Calculated properties

HSE06 on r²SCAN geometries predicts that an O atom (bonded to 1 In, 1 Ga and 1 Zn; 1.59 Å from the defect) at an O vacancy holding two H (charge +2; as one H on metal and a hydroxyl; the missing O was bonded to 2 In, 1 Ga and 1 Zn; nearest metals Ga at 2.0 Å, In at 2.2 Å, Zn at 2.5 Å, In at 2.5 Å and Zn at 3.2 Å) in amorphous InGaZnO4 (remark: such values missed their lab check; a learned potential made the glass; the sign means little, as η is near 1) has a quadrupole coupling C_Q of ¹⁷O of -3.87 MHz.